Formula	System	Theory	Remark	Core-level N 1s binding energy (from the vacuum level of the adsorbate-free surface, calibrated to one measured line) [eV]
(010)-oriented β-Ga<sub>2</sub>O<sub>3</sub> with a hydroxylated surface (terminal OH: 5.8 × 10¹⁴ cm⁻², bridging OH: 5.8 × 10¹⁴ cm⁻²)	N atom (in C8H24N4Ta; bonded to 2 C and Ta; one of 4 alike) of the adsorbed product of the step O-H* + Ta(NMe2)5 → O-Ta(NMe2)4* + HNMe2, 0.73 nm⁻² coverage	r2SCAN ΔSCF on r2SCAN+rVV10 geometries	its lab check passed, but had no case like this; the product may have lower forms	402.20